Computed values

## orthorhombic RhSi (space group Pnma), free-standing [100] nanowire (d = 0.61 nm), 12 atoms per repeat, as Rh6Si6
DFT-r2SCAN results
remark: not checked against measurements; magnetic here, unlike the bulk, perhaps spuriously
E − E$_{bulk}$ per atom at 0 K: 1.199 eV/atom
effective surface energy γ$_{eff}$ at 0 K (excess energy per nominal area): 2.16 J m-2

## hexagonal Re (space group P6$_{3}$/mmc), freestanding (10$\bar{1}$1) thin film (t = 1.05 nm), 10 atomic layers, both faces Re-terminated and cut 0.35 Å above the next layer
DFT-r2SCAN results
remark: not checked against measurements
E − E$_{bulk}$ per atom at 0 K: 0.615 eV/atom
effective surface energy γ$_{eff}$ at 0 K (excess energy per nominal area): 3.53 J m-2

## trigonal Al$_{3}$Cu$_{2}$ (space group P$\bar{3}$m1), free-standing [2$\bar{1}$$\bar{1}$0] nanowire (d = 1.16 nm), 30 atoms per repeat, as Al18Cu12
RPBE on rescaled r2SCAN geometries results
remark: not checked against measurements
E − E$_{bulk}$ per atom at 0 K: 0.398 eV/atom
effective surface energy γ$_{eff}$ at 0 K (excess energy per nominal area): 1.23 J m-2

## ZrSi2 (space group Cmcm), free-standing 0.73 nm thick (001) film, 4 atomic layers
RPBE on rescaled r2SCAN geometries results
remark: not checked against measurements
E − E$_{bulk}$ per atom at 0 K: 0.392 eV/atom
effective surface energy γ$_{eff}$ at 0 K (excess energy per nominal area): 1.36 J m-2

## Ti (space group P63/mmc), free-standing 1.16 nm diameter [2-1-10] nanowire, 18 atoms per repeat
RPBE on rescaled r2SCAN geometries results
remark: not checked against measurements; partly reconstructed from the ideal cut
E − E$_{bulk}$ per atom at 0 K: 0.692 eV/atom
effective surface energy γ$_{eff}$ at 0 K (excess energy per nominal area): 1.82 J m-2

## tetragonal Al$_{3}$Hf (space group I4/mmm), free-standing [110] nanowire (d = 0.97 nm), D022 structure, 24 atoms per repeat, as Al18Hf6
DFT-r2SCAN results
remark: not checked against measurements
E − E$_{bulk}$ per atom at 0 K: 0.806 eV/atom
effective surface energy γ$_{eff}$ at 0 K (excess energy per nominal area): 1.84 J m-2

## hexagonal NbSi$_{2}$ (space group P6$_{2}$22), freestanding (0001) thin film (t = 2.2 nm), 10 atomic layers
RPBE on rescaled r2SCAN geometries results
remark: not checked against measurements
E − E$_{bulk}$ per atom at 0 K: 0.178 eV/atom
effective surface energy γ$_{eff}$ at 0 K (excess energy per nominal area): 2.10 J m-2